compound & space group & system & method & remark & result \\
\hline
orthorhombic CdCu$_2$S$_4$Sn & Ama2, no. 40 & - & WC & doubtful: it includes the strain energy of another functional's geometry & relative energy vs. I$\bar{4}$2m ordering 71.57 meV per atom \\
rhombohedral BiKLiTl & R3m, no. 160 & - & PET-OMAD-S (machine-learned potential) & - & bulk modulus 18 GPa \\
monoclinic BiMn$_2$Na$_3$O$_6$ & C2/m, no. 12 & - & r2SCAN & - & largest local magnetic moment (spin contribution) 3.665 Bohr magnetons \\
trigonal NbS$_5$Te$_3$W$_3$ & P3m1, no. 156 & +3% biaxial strain in the (0001) plane & rev-vdW-DF2 & - & D(E) averaged from about 0.4 eV below to about 0.4 eV above E$_F$ 0.274 states/eV per atom; E$_{strained}$ − E$_{unstrained}$ 22.05 meV per atom; average in-plane stress (tensile positive) 5.697 GPa \\